Simulation summary

alpha-quartz SiO2 [P3221], Mg on Si's site next to N on O's site, charge +1, spin 1, about C1 symmetry, nucleus: Si with 3 O at 1.59 to 1.60 Å and 1 N at 1.93 Å, 1.93 Å from the atom with the most spin | r2SCAN on HSE06 geometries (remark: the isotropic part lacks core polarization) | ²⁹Si a<sub>iso</sub>: -18.1 MHz | ²⁹Si anisotropic hyperfine parameter b (with A∥ = a + 2b): -2.46 MHz
diamond cubic Si [Fd-3m], In on Si's site next to interstitial O, charge 0, spin 1/2, about Cs symmetry, nucleus: Si with 3 Si at 2.32 to 2.35 Å and 1 In at 2.53 Å, 3.79 Å from the atom with the most spin | DD-PBE0 on HSE06 geometries (remark: the isotropic part lacks core polarization) | ²⁹Si a<sub>iso</sub>: -39.0 MHz | ²⁹Si anisotropic hyperfine parameter b (with A∥ = a + 2b): -15.1 MHz
4H-silicon carbide, vacancy–H defect pair (V<sub>Si</sub>–H<sub>i</sub>), 4H polytype, charge -1, spin 1, on the hexagonal site of Si, about C3v symmetry, nucleus: Si with 4 C at 1.88 to 1.89 Å, 4.65 Å from the atom with the most spin, mean of 3 alike | r2SCAN on HSE06 geometries (remark: the isotropic part lacks core polarization) | ²⁹Si a<sub>iso</sub>: -1.62 MHz | ²⁹Si anisotropic hyperfine parameter b (with A∥ = a + 2b): -0.32 MHz
beta-silicon nitride [P6<sub>3</sub>/m], Si-site Ta, charge 0, spin 1/2, about Cs symmetry, nucleus: Si with 4 N at 1.69 to 1.74 Å, 3.04 Å from the atom with the most spin, mean of 2 alike | DD-PBE0 on HSE06 geometries (remark: the isotropic part lacks core polarization) | ²⁹Si a<sub>iso</sub>: -46.2 MHz | ²⁹Si anisotropic hyperfine parameter b (with A∥ = a + 2b): -2.81 MHz